Calculated properties

Calculations on a (110) slab of Sr2SnO4 (distrontium stannate) (space group Cmce, #64) (t_film = 7.8 Å) with HISS (remark: doubtful: it includes the strain energy of another functional's geometry) yield a specific surface energy of 1.21 J m⁻².

With PET-MAD-S 1.6 (machine-learned potential), we obtain for a (100) slab of BaIn2Te4 (barium indium telluride) (space group I422, #97) (t_film = 16.9 Å) a specific surface energy of 0.20 J m⁻².

With LDA, we obtain for a (110) slab of Ca5Zn4Ge (calcium zinc germanide) (space group P4/mmm, #123) (t_film = 5.1 Å) (remark: doubtful: it includes the strain energy of another functional's geometry) a specific surface energy of 0.97 J m⁻².

With SevenNet-0 (machine-learned potential), we obtain for a (010) slab of CdGePAs (space group Cc, #9) (t_film = 8.2 Å) a specific surface energy of 0.45 J m⁻².

With HSE06, we obtain for a (110) slab of ordered CoIn0.2Al0.8 (space group P4/mmm, #123) (t_film = 6.0 Å) (remark: doubtful: it includes the strain energy of another functional's geometry) a specific surface energy of 2.24 J m⁻².

With LDA, we obtain for a (001) slab of Mg-Pd-In compound Mg3PdIn (space group C2/m, #12) (t_film = 8.7 Å) (remark: doubtful: it includes the strain energy of another functional's geometry) a specific surface energy of 0.90 J m⁻².

Calculations on a (11-20) slab of Rb2NaMnH6 (rubidium sodium manganese hydride) (space group P-3m1, #164) (t_film = 8.9 Å) with HSE06 yield a specific surface energy of 0.26 J m⁻².

With rVV10, we obtain for a (100) slab of Mg-Bi compound MgBi2 (space group C2/m, #12) (t_film = 10.2 Å) (remark: doubtful: it includes the strain energy of another functional's geometry) a specific surface energy of 0.43 J m⁻².

Calculations on a (11-20) slab of Rb2KAs (rubidium potassium arsenide) (space group P6_3/mmc, #194) (t_film = 14.6 Å) with LDA (remark: doubtful: it includes the strain energy of another functional's geometry) yield a specific surface energy of 0.31 J m⁻².

With HSE06, we obtain for the (110) surface of CaY2Se4 (space group Imma) (5.8 Å film) a specific surface energy of 0.37 J m⁻².

With PBEsol, we obtain for a (11-20) slab of CrN2 (chromium dinitride) (space group P-6m2, #187) (t_film = 8.0 Å) a specific surface energy of 3.14 J m⁻².

With r2SCAN, we obtain for a (100) slab of CrBO4 (space group I-4, #82) (t_film = 4.6 Å) a specific surface energy of 0.60 J m⁻².